Computed values

Q: What does ωB97M-V//ωB97X-D3(BJ) give for gaseous HfCp(OH) (name: (cyclopentadienyl)(hydroxo)hafnium) (remark: spin-contaminated)?
A: The singlet-to-triplet electronic energy change is 0.35 eV.

Q: What does PBE0-D3(BJ)//ωB97X-D3(BJ) give for gaseous Zr(NH2)2 (name: diamidozirconium) (remark: a ground state's spin is unsure)?
A: The singlet-to-triplet electronic energy change is -0.04 eV.

Task: estimate the ωB97M-V//ωB97X-D3(BJ) result for gaseous TaHF3⁻ (singlet, anion of: trifluorohydridotantalum).
Answer: singlet-to-triplet electronic energy change 0.40 eV

Task: estimate the PBE0-D3(BJ)//ωB97X-D3(BJ) result for gaseous ZrOBr⁻ (singlet, anion of: bromooxozirconium).
Answer: singlet-to-triplet electronic energy change 0.11 eV

Task: estimate the B2GP-PLYP-D3(BJ)//ωB97X-D3(BJ) result for gaseous Ir(CO)⁻ (singlet, anion of: carbonyliridium).
Answer: singlet-to-triplet electronic energy change 0.80 eV

Task: estimate the PBE0-D3(BJ)//ωB97X-D3(BJ) result for gaseous IrF3(OH)⁺ (singlet, cation of: trifluoro(hydroxo)iridium) (remark: a ground state's spin is unsure).
Answer: singlet-to-triplet electronic energy change 0.05 eV and electronic energy of the quintet relative to the singlet 0.21 eV

Task: estimate the PBE0-D3(BJ)//ωB97X-D3(BJ) result for gaseous Pd(allyl)⁻ (singlet, rearranged, anion of: (allyl)palladium).
Answer: singlet-to-triplet electronic energy change 0.47 eV

Task: estimate the PBE0-D3(BJ)//ωB97X-D3(BJ) result for gaseous La(OMe) (name: methoxolanthanum).
Answer: singlet-to-triplet electronic energy change 0.14 eV

Q: What does r²SCAN-D4//ωB97X-D3(BJ) give for gaseous ZrCl2(NEtMe)⁻ (singlet, anion of: dichloro(ethylmethylamido)zirconium)?
A: The singlet-to-triplet electronic energy change is 0.00 eV.

Q: What does PBE0-D3(BJ)//ωB97X-D3(BJ) give for gaseous MoCpH(CO) (name: carbonyl(cyclopentadienyl)hydridomolybdenum)?
A: The singlet-to-triplet electronic energy change is 0.14 eV and the electronic energy of the quintet relative to the singlet is 0.13 eV.

Q: What does B2GP-PLYP-D3(BJ)//ωB97X-D3(BJ) give for gaseous Mn(CO)5⁺ (singlet, cation of: pentacarbonylmanganese)?
A: The singlet-to-triplet electronic energy change is 0.79 eV.

Q: What does r²SCAN-D4//ωB97X-D3(BJ) give for gaseous AsI2⁻ (singlet, anion of: arsenic diiodide) (remark: a ground state's spin is unsure)?
A: The singlet-to-triplet electronic energy change is -0.12 eV.

Q: What does B2GP-PLYP-D3(BJ)//ωB97X-D3(BJ) give for gaseous Rh(EtCp)(C2H4) (name: (ethylcyclopentadienyl)(ethylene)rhodium)?
A: The singlet-to-triplet electronic energy change is 0.62 eV.

Task: estimate the r²SCAN-D4//ωB97X-D3(BJ) result for gaseous HfHCl2⁻ (singlet, anion of: dichlorohydridohafnium).
Answer: singlet-to-triplet electronic energy change 0.16 eV

Task: estimate the PBE0-D3(BJ)//ωB97X-D3(BJ) result for gaseous Rh(NH2)(OAc)2 (name: bis(acetato)(amido)rhodium).
Answer: singlet-to-triplet electronic energy change 0.25 eV

Task: estimate the PBE0-D3(BJ)//ωB97X-D3(BJ) result for gaseous Rh(acac) (name: (acetylacetonato)rhodium) (remark: a ground state's spin is unsure).
Answer: singlet-to-triplet electronic energy change 0.03 eV

Task: estimate the PBE0-D3(BJ)//ωB97X-D3(BJ) result for gaseous TaCl2(OEt) (name: dichloro(ethoxo)tantalum).
Answer: singlet-to-triplet electronic energy change 0.03 eV

Q: What does ωB97M-V//ωB97X-D3(BJ) give for gaseous NClBr⁺ (singlet, cation of: bromochloronitrogen)?
A: The singlet-to-triplet electronic energy change is 0.42 eV.

Task: estimate the PBE0-D3(BJ)//ωB97X-D3(BJ) result for gaseous Rh(OAc)2⁻ (singlet, anion of: bis(acetato)rhodium).
Answer: singlet-to-triplet electronic energy change 0.23 eV

Task: estimate the ωB97M-V//ωB97X-D3(BJ) result for gaseous PtO(OH)⁺ (singlet, cation of: hydroxooxoplatinum) (remark: the triplet is spin-contaminated, so the true gap may differ much).
Answer: singlet-to-triplet electronic energy change 0.20 eV

Q: What does B2GP-PLYP-D3(BJ)//ωB97X-D3(BJ) give for gaseous Pd(acac)⁺ (singlet, cation of: (acetylacetonato)palladium)?
A: The singlet-to-triplet electronic energy change is 0.45 eV.

Task: estimate the r²SCAN-D4//ωB97X-D3(BJ) result for gaseous ZrOCl⁻ (singlet, anion of: chlorooxozirconium).
Answer: singlet-to-triplet electronic energy change 0.11 eV

Q: What does B2GP-PLYP-D3(BJ)//ωB97X-D3(BJ) give for gaseous Sb(SiMe3)2⁺ (singlet, cation of: bis(trimethylsilyl)antimony) (remark: a ground state's spin is unsure)?
A: The singlet-to-triplet electronic energy change is -0.02 eV.

Q: What does PBE0-D3(BJ)//ωB97X-D3(BJ) give for gaseous Ru(CO)(PF3) (name: carbonyl(trifluorophosphine)ruthenium) (remark: a ground state's spin is unsure)?
A: The singlet-to-triplet electronic energy change is 0.11 eV.